First-principles data

crystal  system  method  remark  segregation energy from the film's middle (negative if favorable) [eV per Hf]
vacuum-separated ZrO₂ (101) slab containing 6 cation planes and constructed from the tetragonal structure (space group P42/nmc)  indexed to 3.6 Å × 3.6 Å × 5.2 Å, uncovered surfaces, 1 Hf for Zr per 45 Å² of cell area, dopants in the subsurface cation layer  r2SCAN+rVV10  this method missed its lab check  -0.007
anatase TiO₂ (101) (bulk I41/amd, free-standing slab, 6 cation layers)  2×1 cell, bare, 1 Hf_Ti per 39 Å² cell, dopants in the second cation layer  LDA on r2SCAN+rVV10 geometries  the same calculation in r2SCAN+rVV10 missed its lab check  -0.046